Computed values

1. a-In-Zn-O (cation ratio In:Zn = 1:3), O atom (bonded to 1 In and 3 Zn; 3.24 Å from the defect) at interstitial H (charge -1; as a hydroxyl; nearest metals Zn at 2.2 Å, Zn at 2.4 Å, Zn at 2.5 Å, Zn at 2.5 Å and Zn at 2.6 Å): DFT (r2SCAN) (remark: not checked against measurements; a learned potential made the glass; it may ionize in a larger cell; metals trap two of the electrons, and in HSE06 such forms are almost never as stable as charge +1; without the cell's charged background, about 0.2 eV higher per unit of positive charge; with the core hole its sign may differ) initial-state O 1s binding energy relative to the average for oxygen in the defect-free film -0.11 eV, initial-state O 1s core-level binding energy shift relative to the same atom in the defect-free structure -0.23 eV
2. a-In–Ga–Zn–O with cation ratio In:Ga:Zn = 1:4:1, O atom (bonded to 3 Ga and 1 Zn; 2.95 Å from the defect) at an O vacancy (charge 0; the missing O was bonded to 1 In, 2 Ga and 1 Zn; nearest metals Ga at 1.5 Å, Zn at 1.8 Å, In at 2.3 Å, Ga at 2.8 Å and Zn at 3.1 Å): DFT (r2SCAN) (remark: not checked against measurements; a learned potential made the glass; with the core hole its sign may differ) initial-state O 1s binding energy relative to the average for oxygen in the defect-free film 0.28 eV, initial-state O 1s core-level binding energy shift relative to the same atom in the defect-free structure 0.17 eV
3. amorphous In-Ga oxide (In:Ga = 1:5), O atom (bonded to 3 Ga; 2.67 Å from the defect) at an O vacancy holding two H (charge 0; as two H on metals; the missing O was bonded to 3 Ga; nearest metals Ga at 1.9 Å, Ga at 2.0 Å, Ga at 2.1 Å, Ga at 3.7 Å and Ga at 3.9 Å): DFT (r2SCAN) (remark: not checked against measurements; a learned potential made the glass; with the core hole its sign may differ) initial-state O 1s binding energy relative to the average for oxygen in the defect-free film 0.55 eV, initial-state O 1s core-level binding energy shift relative to the same atom in the defect-free structure -0.18 eV
4. amorphous In-Ga-Zn oxide (In:Ga:Zn = 1:3:6), O atom (bonded to 1 In, 1 Ga and 1 Zn; 3.98 Å from the defect) at an O vacancy with one H 2.9 Å away (charge -1; as H on metal; the missing O was bonded to 1 Ga and 2 Zn; the metals nearest to the vacant site are Ga at 1.5 Å, Zn at 1.7 Å, Zn at 1.8 Å, Zn at 2.7 Å and Ga at 3.3 Å): DFT (r2SCAN) (remark: not checked against measurements; a learned potential made the glass; metals trap two of the electrons, and in HSE06 such forms are almost never as stable as charge +1; without the cell's charged background, about 0.2 eV higher per unit of positive charge; with the core hole its sign may differ) initial-state O 1s binding energy relative to the average for oxygen in the defect-free film -0.41 eV, initial-state O 1s core-level binding energy shift relative to the same atom in the defect-free structure -0.07 eV
5. a-Ga-Zn-O (cation ratio Ga:Zn = 5:1), O atom (bonded to 4 Ga; to 3 Ga without the defect; 3.62 Å from the defect) at an O vacancy with two H 2.7 and 4.2 Å away (charge +2; as one H on metal and a hydroxyl; the missing O was bonded to 3 Ga; the metals nearest to the vacant site are Ga at 2.0 Å, Ga at 2.1 Å, Ga at 2.4 Å, Ga at 2.8 Å and Ga at 3.4 Å): DFT (r2SCAN) (remark: not checked against measurements; a learned potential made the glass; without the cell's charged background, about 0.2 eV higher per unit of positive charge; with the core hole its sign may differ) initial-state O 1s binding energy relative to the average for oxygen in the defect-free film 0.35 eV, initial-state O 1s core-level binding energy shift relative to the same atom in the defect-free structure 0.08 eV
6. a-In–Ga–Zn–O with cation ratio In:Ga:Zn = 3:2:1, O atom (bonded to 1 In, 2 Ga and 1 Zn; 3.14 Å from the defect) at an O vacancy with one H 2.3 Å away (charge -1; as H on metal; the missing O was bonded to 2 In and 2 Ga; the metals nearest to the vacant site are In at 1.8 Å, Ga at 2.2 Å, In at 2.4 Å, Ga at 2.4 Å and In at 2.8 Å): DFT (r2SCAN) (remark: not checked against measurements; a learned potential made the glass; metals trap two of the electrons, and in HSE06 such forms are almost never as stable as charge +1; without the cell's charged background, about 0.2 eV higher per unit of positive charge; with the core hole its sign may differ) initial-state O 1s binding energy relative to the average for oxygen in the defect-free film -0.54 eV, initial-state O 1s core-level binding energy shift relative to the same atom in the defect-free structure 0.06 eV
7. a-In–Ga–Zn–O with cation ratio In:Ga:Zn = 2:3:1, O atom (bonded to 3 Ga; 2.46 Å from the defect) at an O vacancy holding two H (charge 0; as two H on metals; the missing O was bonded to 1 In and 2 Ga; nearest metals In at 1.9 Å, Ga at 2.0 Å, Ga at 2.5 Å, Ga at 3.2 Å and Ga at 3.6 Å): DFT (r2SCAN) (remark: not checked against measurements; a learned potential made the glass; includes a lasting rearrangement of the glass; with the core hole its sign may differ) initial-state O 1s binding energy relative to the average for oxygen in the defect-free film 0.73 eV, initial-state O 1s core-level binding energy shift relative to the same atom in the defect-free structure 0.19 eV
8. reduced-density amorphous InGaZnO4 (ρ = 5.53 g cm⁻³), O atom (bonded to 1 In, 1 Ga and 1 Zn; 3.32 Å from the defect) at an O vacancy (charge 0; the missing O was bonded to 2 In and 2 Ga; nearest metals Ga at 1.8 Å, In at 1.9 Å, Ga at 2.4 Å, In at 2.6 Å and Ga at 3.4 Å): DFT (r2SCAN) (remark: not checked against measurements; a learned potential made the glass; with the core hole its sign may differ) initial-state O 1s binding energy relative to the average for oxygen in the defect-free film 0.04 eV, initial-state O 1s core-level binding energy shift relative to the same atom in the defect-free structure 0.08 eV
9. a-In–Ga–Zn–O with cation ratio In:Ga:Zn = 3:1:1, O atom (bonded to 3 In; 2.97 Å from the defect) at an O vacancy holding one H (charge +1; as H on metal; the missing O was bonded to 1 In and 2 Ga; nearest metals Ga at 1.9 Å, Ga at 2.2 Å, In at 2.8 Å, In at 3.4 Å and In at 3.5 Å): DFT (r2SCAN) (remark: not checked against measurements; a learned potential made the glass; without the cell's charged background, about 0.2 eV higher per unit of positive charge; with the core hole its sign may differ) initial-state O 1s binding energy relative to the average for oxygen in the defect-free film -0.63 eV, initial-state O 1s core-level binding energy shift relative to the same atom in the defect-free structure 0.04 eV
10. a-In-Ga-O (cation ratio In:Ga = 3:1), O atom (bonded to 1 In and 2 Ga; 3.30 Å from the defect) at interstitial H (charge +1; as a hydroxyl; nearest metals Ga at 2.2 Å, In at 2.6 Å, In at 2.6 Å, In at 2.7 Å and In at 2.7 Å): DFT (r2SCAN) (remark: not checked against measurements; a learned potential made the glass; without the cell's charged background, about 0.2 eV higher per unit of positive charge; with the core hole its sign may differ) initial-state O 1s binding energy relative to the average for oxygen in the defect-free film -0.08 eV, initial-state O 1s core-level binding energy shift relative to the same atom in the defect-free structure 0.20 eV
11. a-In-Ga-O (cation ratio In:Ga = 2:1), O atom (bonded to 2 In and 1 Ga; 3.16 Å from the defect) at interstitial H (charge -1; as a hydroxyl; nearest metals Ga at 2.4 Å, In at 2.7 Å, In at 2.8 Å, Ga at 2.8 Å and In at 3.0 Å): DFT (r2SCAN) (remark: not checked against measurements; a learned potential made the glass; it may ionize in a larger cell; metals trap two of the electrons, and in HSE06 such forms are almost never as stable as charge +1; without the cell's charged background, about 0.2 eV higher per unit of positive charge; with the core hole its sign may differ) initial-state O 1s binding energy relative to the average for oxygen in the defect-free film -0.44 eV, initial-state O 1s core-level binding energy shift relative to the same atom in the defect-free structure -0.03 eV
12. a-In-Ga-O (cation ratio In:Ga = 1:2), O atom (bonded to 3 Ga; 2.65 Å from the defect) at interstitial H (charge -1; as H on metal; nearest metals Ga at 1.5 Å, Ga at 2.5 Å, Ga at 3.0 Å, Ga at 3.1 Å and Ga at 3.3 Å): DFT (r2SCAN) (remark: not checked against measurements; a learned potential made the glass; usually not the lowest form at this charge; without the cell's charged background, about 0.2 eV higher per unit of positive charge; with the core hole its sign may differ) initial-state O 1s binding energy relative to the average for oxygen in the defect-free film -0.13 eV, initial-state O 1s core-level binding energy shift relative to the same atom in the defect-free structure 0.08 eV
13. a-Ga-Zn-O (cation ratio Ga:Zn = 1:1), O atom (neighbours Ga at 1.83 Å (which has 4 O), Ga at 1.90 Å (4 O), Ga at 1.93 Å (5 O)), pristine, quenched model 7: DFT (r2SCAN) (remark: not checked against measurements; a learned potential made the glass) initial-state O 1s binding energy relative to the average for oxygen in the defect-free film 0.28 eV
14. a-In-Zn-O (cation ratio In:Zn = 1:5), O atom (bonded to 4 Zn; 3.00 Å from the defect) at an O vacancy holding two H (charge +2; as one H on metal and a hydroxyl; the missing O was bonded to 4 Zn; nearest metals Zn at 1.9 Å, Zn at 2.0 Å, Zn at 2.2 Å, Zn at 2.4 Å and Zn at 2.7 Å): DFT (r2SCAN) (remark: not checked against measurements; a learned potential made the glass; without the cell's charged background, about 0.2 eV higher per unit of positive charge; with the core hole its sign may differ) initial-state O 1s binding energy relative to the average for oxygen in the defect-free film 0.22 eV, initial-state O 1s core-level binding energy shift relative to the same atom in the defect-free structure 0.23 eV
15. a-In–Ga–Zn–O with cation ratio In:Ga:Zn = 1:2:1, O atom (of a hydroxyl; neighbours Zn at 1.93 Å (which has 6 O), Zn at 2.02 Å (5 O); H at 0.967 Å; 0.97 Å from the defect) at interstitial H (charge -1; as a hydroxyl; nearest metals Zn at 2.3 Å, Zn at 2.4 Å, Zn at 2.6 Å, Ga at 2.8 Å and Ga at 3.5 Å): DFT (r2SCAN) (remark: not checked against measurements; a learned potential made the glass; metals trap two of the electrons, and in HSE06 such forms are almost never as stable as charge +1; includes a lasting rearrangement of the glass; without the cell's charged background, about 0.2 eV higher per unit of positive charge; with the core hole its sign may differ) initial-state O 1s binding energy relative to the average for oxygen in the defect-free film 0.05 eV, initial-state O 1s core-level binding energy shift relative to the same atom in the defect-free structure -0.53 eV
16. amorphous Ga-Zn oxide (Ga:Zn = 2:1), O atom (bonded to 3 Ga; to 3 Ga and 1 Zn without the defect; 2.78 Å from the defect) at an O vacancy holding two H (charge +2; as one H on metal and a hydroxyl; the missing O was bonded to 2 Ga and 1 Zn; nearest metals Zn at 1.7 Å, Ga at 1.8 Å, Ga at 3.1 Å, Ga at 3.3 Å and Ga at 3.3 Å): DFT (r2SCAN) (remark: not checked against measurements; a learned potential made the glass; includes a lasting rearrangement of the glass; without the cell's charged background, about 0.2 eV higher per unit of positive charge; with the core hole its sign may differ) initial-state O 1s binding energy relative to the average for oxygen in the defect-free film 0.93 eV, initial-state O 1s core-level binding energy shift relative to the same atom in the defect-free structure -0.27 eV